First-principles data

DFT-HSE06 run on C4H5N3O4S in P2_1/c, #14 finished: calculated lowest direct bandgap = 4.13 eV, calculated fundamental gap including spin–orbit effects = 4.13 eV
r2SCAN+rVV10 run on K2CrU2Se6 in C2/m, #12 finished: energy above the hull (EAH) = 59 meV/atom, cohesive energy Ec = 4.47 eV per atom, density = 5.48 g/cm^3, formation energy E_f calculated with spin–orbit coupling (SOC) = -1.390 eV per atom
r2SCAN+U+rVV10 run on Co(SO4)2 in C2/m, #12 finished: mean local plus induced spin moment per Co atom = 1 Bohr magnetons
r2SCAN+rVV10 run on C10H12CuN2O8S2 in P21/c finished: avg. Bader charge (N) = -1.32 e, avg. Bader charge (H) = 0.30 e, avg. Bader charge (Cu) = 1.22 e, avg. Bader charge (C) = 0.19 e, avg. Bader charge (O) = -1.36 e, avg. Bader charge (S) = 3.43 e
r2SCAN+U+rVV10 run on NiH2I2 in C2/m finished: largest sphere-integrated spin magnetic moment = 1.52 Bohr magnetons
DFT-r2SCAN run on ScZr2Sn in P4/mmm, #123 finished: mean local plus induced spin moment per Zr atom = 0.45 Bohr magnetons
DFT-r2SCAN run on Sr3Au6Sn5 in Pmmn, #59 finished: (ρλ)_max (worst transport axis) = 39.0 ×10⁻¹⁶ Ω m²
DFT-HSE06 run on K4AcNp3O12 in Im-3m, #229 finished: calculated bandgap = 2.8 eV